First-principles data

S5 Se1 Sn4 Te2 (P1, #1) (keeping the Pt4SeS5Te2 lattice) was studied in rVV10, where its DOS near E_F (about ±0.4 eV) equals 0.293 states/eV per atom. Within rev-vdW-DF2, Mo2 S8 Ti1 (C2/m, #12) is found to have a DOS near E_F (about ±0.4 eV) of 0.512 states/eV per atom.